Simulation summary

Formula; Case; Functional; Remark; Result
monoclinic zirconia; migration of the sulfur interstitial, path: the lowest for long-range travel within one plane, charge +2; r²SCAN; "a rival form or path lies close; not checked against measurements"; "lowest principal value of the elastic dipole difference, saddle point minus orientation-averaged ground state (positive = expansive) 3.0 eV; ΔP_2 (ΔP_1 ≤ ΔP_2 ≤ ΔP_3), principal values of the saddle-point elastic dipole minus the orientation-averaged ground-state dipole, positive = expansive 13.4 eV; largest principal value of the saddle-point elastic dipole tensor relative to the orientationally averaged ground-state dipole tensor (positive for lattice expansion) 22.6 eV"
gaseous AlCl2(OtBu); name: (tert-butoxo)dichloroaluminium; binary-encounter-Bethe (BEB) theory on G0W0 levels//ωB97X-D3(BJ); not checked against measurements; "electron collisional ionisation rate coefficient in a Maxwellian plasma with kT_e = 2 eV 3.1e-16 m³/s; electron collisional ionisation rate coefficient in a Maxwellian plasma with kT_e = 3 eV 3.3e-15 m³/s; electron collisional ionisation rate coefficient in a Maxwellian plasma with kT_e = 5 eV 2.5e-14 m³/s; electron collisional ionisation rate coefficient in a Maxwellian plasma with kT_e = 10 eV 1.4e-13 m³/s"
diffusion of the interstitial N in bulk NiAl; -; rev-vdW-DF2; the same calculation in r2SCAN missed its lab check; diffusion barrier 0.46 eV
intermediate in the aqueous cleavage of the Si-Si bond of Si(SiH3)F2-SiH3 (a cluster model of silicon) by water; "2 further explicit waters, in pure water, associative path; at this point: adduct"; ωB97M-V/SMD//B3LYP-D4; -; "Si(central)–Si(leaving) Wiberg index 0.92; IAO charge on the central Si atom 1.18 e; intrinsic atomic orbital (IAO) charge of the departing silicon 0.30 e; WBI of the newly formed Si–O bond 0.64"